{"compound": "cubic Ba1 Rh4 Sb12", "space_group": "Im-3", "method": "r²SCAN+rVV10", "interband contribution to ε_2 at 0.5 eV": 32, "interband contribution to ε_2 at 0.75 eV": 11, "interband contribution to ε_2 at 1 eV": 13, "interband contribution to ε_2 at 1.25 eV": 9.4, "interband contribution to ε_2 at 1.5 eV": 10, "interband contribution to ε_2 at 2 eV": 29}
{"compound": "FeCoGe4", "space_group": "I4/mcm", "method": "r²SCAN", "free-carrier plasma frequency [eV]": 1.93, "r.m.s. Fermi speed [×10⁵ m/s]": 2.46, "ρλ [×10⁻¹⁶ Ω m²]": 35.3}